Calculations on Rb2SrSn2S4 (C2/m) with HSE06 yield an a-axis lattice constant of 17.84 angstrom, a length of lattice vector b of 4.131 angstrom, a unit cell dimension c of 8.493 angstrom, a theoretical density of 3.718 g/cm³, a mean nearest-neighbour (NN) spacing of 2.757 angstrom and a lattice parameter β (conventional cell) of 117.0 °. With HSE06, we obtain for YAu2Al2 (I4/mmm) a bulk modulus B0 of 107 GPa.